Calculated properties

Task: estimate the PBEsol ΔSCF on r²SCAN+rVV10 geometries result for a Hf atom (in C6H18HfN3; bonded to 3 N, and to 3 O of the surface) of the adsorbed product of the step O-H* + Hf(NMe2)4 → O-Hf(NMe2)3* + HNMe2 on hydroxylated monoclinic HfO₂(001) surface (7.6 bridging OH/nm²) (adsorbed at a surface density of 0.95 × 10¹⁴ per cm²) (remark: its lab check passed, but had no case like this; its calibration, in a metal, may not carry over; the product may have lower forms; less sure for a transition metal in a compound).
Answer: core-level Hf 4f7/2 binding energy (from the vacuum level of the adsorbate-free surface, calibrated to one measured line) 20.23 eV

Q: What does transition-state theory on optB88-vdW//r²SCAN+rVV10 give for the reaction N-H* + SiH4 → N-SiH3* + H2 on NH₂/OH/NH-terminated amorphous Si₂N₂O (1.7, 3.4 and 3.4 groups/nm², respectively) (at a gas pressure of 10 Pa, in a 1.18 nm² simulation cell) (remark: r2SCAN+rVV10 missed its lab check on sticking probabilities; its edge-sharing tetrahedra may be unusually reactive; one patch of a glass that a learned potential made; the slab has a lower form; with estimated vibrations)?
A: The log10 of the rate constant of the reaction from the adsorbed state in s⁻¹ (250 °C) is -3.0.

Q: What does RPBE//rev-vdW-DF2 give for the reaction Ru(MeCp)* + O* → Ru(cyclo[C(CH2)CHCHCHCH])* + OH* on Ru(0001) (remark: no saddle was found on the path)?
A: The energy of the proposed path's top above the separately adsorbed reactants is 1.56 eV.

Task: estimate the HSE06 on r²SCAN+rVV10 geometries result for NbOI₂-type monolayer NbOI₂ (biaxial strain ε = -2%, relaxation started from a polar configuration) (remark: not checked against measurements; it has no polar well).
Answer: theoretical band gap 1.51 eV

Task: estimate the r²SCAN+rVV10 result for Pt_3 on clean Si(100)-p(2×2) with buckled dimers (most stable structure found, including reactions with the surface) (remark: it reacts with the surface, and a lower structure may well be missing).
Answer: shortest Pt-Pt distance within the cluster 2.80 Å, shortest distance to a surface Si atom 2.31 Å, net Bader charge on the cluster -3.77 e, net Hirshfeld spin moment on the cluster 0.0 μB and adhesion energy against the free cluster frozen in this shape (positive if bound) 15.17 eV

Task: estimate the ωB97M-V with measured sublimation enthalpies result for the reaction Rh(acac)3(g) + 9/2 N2H4(g) → Rh(s) + 9 HCN(g) + 6 CO(g) + 15 H2(g) (acac: acetylacetonate) (remark: this method missed its lab check).
Answer: reaction enthalpy at 298 K 13.55 eV

Task: estimate the r2SCAN meta-GGA result for W on Ga's site with added F near the interface of amorphous SiO₂ on amorphous InGaZnO₄ (model 2) (in the amorphous InGaZnO₄, 4.0 Å away from interface 1) (remark: one site in one model; shallow levels aren't counted; includes a wider rearrangement of the stack).
Answer: stable charge across the gap of amorphous InGaZnO4 2 e

Task: estimate the r²SCAN+rVV10 result for atomic N adsorbed on fluorinated wurtzite ZnO(10-10), with 11.9 F per nm² (coverage 0.75 per nm²) (remark: the surface is metastable, as it has a lower form; a bond of the surface opens).
Answer: deformation energy of the surface 3.51 eV, interaction energy of the deformed adsorbate and surface -5.17 eV, nonlocal dispersion term of the adsorption energy -0.12 eV, zero-point energy change on adsorption 0.11 eV and highest harmonic wavenumber of the adsorbate 1098 cm-1

Q: What does HSE06 hybrid DFT give for Fe on the Ga site in monoclinic gallium sesquioxide (Ga site, CN = 6 (O), d_avg = 2.00 Å, M = 5 μB (q = 0), 4 μB (q = -1)) (remark: this level is far from its measurements; such barriers missed their lab check, and real ones can be far lower)?
A: The classical capture barrier from the configuration-coordinate curves (electron capture at charge 0) is 0.06 eV and the Marcus capture barrier (electron capture at charge 0) is 0.06 eV.

Task: estimate the r²SCAN+rVV10 result for P21/c ZrO₂ with 6.25% of the cations replaced by Pb, charge-balanced by O vacancies at 3.12% site concentration (fully relaxed Zr₃₀Pb₂O₆₂ supercell, one special quasi-random structure).
Answer: mean static permittivity (at fixed strain) 21.2, lowest principal static permittivity (at fixed strain) 18.0, middle principal static permittivity (at fixed strain) 21.9 and highest principal static permittivity (at fixed strain) 23.8

Q: What does B2GP-PLYP-D3(BJ)//ωB97X-D3(BJ) give for the unimolecular decomposition of SiF(NH₃)(g) to Si(NH₃)(g) and F(g) (remark: not checked against measurements)?
A: The bond dissociation energy at 0 K is 5.87 eV.

Task: estimate the optB88-vdW//rev-vdW-DF2 result for the reaction Ti(N(CH3)2)Cl* → TiCl* + N(CH3)2* on Al-terminated Al3Ti(110) (remark: this method puts whole depositions too far uphill; the program warned about an electronic state).
Answer: reaction energy (each species adsorbed separately) 0.43 eV

Q: What does LAK ΔSCF on r²SCAN geometries give for a Ga atom (neighbours O at 1.82, 1.84, 1.85 and 1.86 Å; nearest metal Zn at 2.75 Å) in amorphous oxide with a metal composition of In:Ga:Zn = 2:2:1 (defect-free quenched configuration #6) (remark: not checked against measurements; a learned potential made the glass)?
A: The core-level Ga 2p binding-energy shift (relative to its element's mean in the defect-free film) is 0.26 eV.

Q: What does optB88-vdW//rev-vdW-DF2 give for SiClCH₃* decomposition to SiCH₃* + Cl* on the Si termination of C49-TiSi₂(021) in the a < c < b cell setting (remark: not checked against measurements)?
A: The reaction energy (each species adsorbed separately) is -0.54 eV.

Q: What does r2SCAN meta-GGA give for a Ga atom (neighbours O at 1.84, 1.84, 1.86 and 1.88 Å; nearest metal Ga at 3.01 Å; 4.28 Å from the defect) at interstitial H (charge 0; as H on metal; nearest metals Zn at 1.8 Å, Zn at 2.3 Å, Ga at 2.5 Å, Ga at 2.9 Å and Ga at 3.1 Å) in amorphous gallium zinc oxide with an atomic Ga:Zn ratio of 5:1 (remark: a learned potential made the glass; this method's Ga and In couplings were 30 to 70% too small in two measured radicals; the isotropic part lacks core polarization; this form is never the stable one in HSE06)?
A: The isotropic ⁶⁹Ga hyperfine coupling is 40.7 MHz, the principal ⁶⁹Ga hyperfine value (smallest in size) is 38.0 MHz, the principal ⁶⁹Ga hyperfine value (middle in size) is 38.2 MHz and the principal ⁶⁹Ga hyperfine value (largest in size) is 45.9 MHz.

Q: What does DD-RSH-CAM give for C on Se's site in 2H-WSe2 [P63/mmc] (remark: a further charge may be stable)?
A: The highest stable charge is 0.00 e and the lowest stable charge is -1 e.

Q: What does LAK on r²SCAN geometries give for an O atom (bonded to 2 In and 1 Ga at 1.96 to 2.09 Å) in amorphous In-Ga-Zn oxide (In:Ga:Zn = 2:3:1) (defect-free, quenched sample 2) (remark: such values missed their lab check; a learned potential made the glass)?
A: The quadrupole coupling C_Q of ¹⁷O is 4.60 MHz.

Q: What does rev-vdW-DF2 give for an ordered monolayer of the amine C8H19N (R-NH2 → RNH2*, R = octyl) on adsorbate-free Cu(100) surface (3.94 molecules/nm², 1 per cell) (remark: not checked against measurements)?
A: The reaction energy per molecule (from the uncoated surface and the gas, negative if favourable) is -1.31 eV, the reaction energy per area (from the uncoated surface and the gas, negative if favourable) is -5.2 eV/nm² and the work function of the uncoated surface is 4.82 eV.

Q: What does transition-state theory on HSE06-D3(BJ)//r²SCAN+rVV10 with a ωB97M-V cluster correction give for the etch step (*O)2Si(OH)2 + H3PO4(g) → (*O)Si(OH)2(OPO(OH)2) + *OH (H3PO4 breaking the Si-O back bond) on hydroxylated α-quartz SiO₂(0001) (9.7 geminal silanols/nm²) (A_cell = 1.44 nm²) (remark: r2SCAN+rVV10 missed its lab check on barriers)?
A: The log10 of the rate of crossing the barrier in s⁻¹ (from the gas at 1 Torr, per free site, 250 °C) is -10.5, the log10 of the rate of crossing the barrier in s⁻¹ (from the gas at 1 Torr, per free site, 600 °C) is -6.7, the log10 of the rate constant of crossing the barrier in s⁻¹ (from the adsorbed state, 25 °C) is -21.4, the log10 of the rate constant of crossing the barrier in s⁻¹ (from the adsorbed state, 250 °C) is -7.4 and the log10 of the rate constant of crossing the barrier in s⁻¹ (from the adsorbed state, 600 °C) is 0.1.

Task: estimate the DFT (PBEsol) result for a pair made of Ga at a substitutional site and a single vacancy in molybdenum [Im3̄m] (lowest-energy structure on the migration pathway) (remark: this method missed its lab check).
Answer: relaxation volume -7.0 Å³

Task: estimate the DFT (PBEsol) result for antipolar orthorhombic (Pbca) HfO2 with Ce on 6.25% of the cation sites (clamped to the polar phase's (001) plane at +2% biaxial strain, in its own lowest orientation, one quasi-random Hf30Ce2O64 cell) (remark: not checked against measurements).
Answer: shortest edge of the pseudocubic cell 4.943 Å, middle edge of the pseudocubic cell 5.146 Å and longest edge of the pseudocubic cell 5.352 Å

Task: estimate the harmonic transition-state theory on optB88-vdW//rev-vdW-DF2 result for the reaction CHCCHCCH* → CHCCH* + CHC* on Si-terminated PtSi(011) (axes b < a < c) (remark: the same calculation in rev-vdW-DF2 missed its lab check on barriers; a much lower path may exist).
Answer: log10 of the forward rate constant in s⁻¹ (200 °C) -9.4, log10 of the forward rate constant in s⁻¹ (300 °C) -5.4, log10 of the forward rate constant in s⁻¹ (400 °C) -2.5 and log10 of the backward rate constant in s⁻¹ (300 °C, per site at unit coverages) -3.8

Task: estimate the B2GP-PLYP-D3(BJ)//ωB97X-D3(BJ) result for the gas-phase ion-pair formation e⁻ + SiH2(NHtBu) → SiH2⁻ + NHtBu⁺ (rearranged) + e⁻ (remark: not checked against measurements).
Answer: thermochemical threshold energy at 0 K 7.19 eV

Task: estimate the optB88-vdW//rev-vdW-DF2 result for SiHF3 adsorbed on Si-terminated tetragonal MoSi2(112) (remark: the same calculation in rev-vdW-DF2 missed its lab check).
Answer: adsorption energy (negative if bound) -0.29 eV and formation energy (against HF(g), SiH4(g) and H2(g)) -4.36 eV